Computed values

## CoNi3Al3 intermetallic (Imm2), (100) slab, 5.3 Å film
PBEsol results
density of states within about 0.2 eV of the Fermi level: 0.888 states/eV per atom
spin polarisation near the Fermi level: -37.76 %
largest spin moment on one atom: 1.319 μB

## Zr3Ta2AlC2 (zirconium tantalum aluminum carbide) (P3m1)
r2SCAN+rVV10+SOC results
density of states within about 0.4 eV of the Fermi level: 0.578 states/eV per atom

## YTi2Co2 (I4/mmm), Fe substituting for Co, 1 in 10
LDA results
remark: doubtful: it includes the strain energy of another functional's geometry
substitution energy: 0.30 eV

## gurimite (Ba3V2O8), Zr atom occupying a Ba lattice site (6-fold site), 16.7% Zr
MS1 results
net spin moment of the cell: 2 μB

## Cd3HgMg2O6 (cadmium mercury magnesium oxide) (P1)
PBEsol results
hole mass (harmonic mean over directions): 0.464 m_e
energy of mixing from Hg2MgO3 and Cd2MgO3 in the Cmc21 structure: -1.024 meV/atom

## Y3CBi(10-10) surface (P6_3/mmc), 11.7 Å film
HSE06 results
computed band gap: 0.00 eV

## AgCrSnSe4 (silver chromium tin selenide) (Imma)
r2SCAN results
density of states within about 0.4 eV of the Fermi level: 0.187 states/eV per atom
spin polarisation near the Fermi level: 21.17 %
largest spin moment on one atom: 3.122 μB

## Mg2HgZnS4 (magnesium mercury zinc sulfide) (P3m1), (11-20) slab, 9.9 Å film
PBEsol results
ionization energy: 5.87 eV

## Pd2Ni3GeSi3(010) surface (Amm2), 16.1 Å film
HSE06 results
remark: doubtful: it includes the strain energy of another functional's geometry
surface energy: 1.62 J/m²

## HfZr3S4Se4 (P3), Sb atom occupying a S lattice site (next to 1 Hf and 2 Zr), 1 in 12
r2SCAN+D3(BJ) results
net spin moment of the cell: 1 μB
largest spin moment on one atom: 0.304 μB

## InGa2Sb3 (indium gallium antimonide) (C222_1)
MACE-MPA-0 (machine-learned potential) results
bulk modulus: 46 GPa

## NbNi9Si2 (niobium nickel silicide) (P4/mmm), Ge atom occupying a Si lattice site, 1 in 8
r2SCAN results
substitution energy: 0.72 eV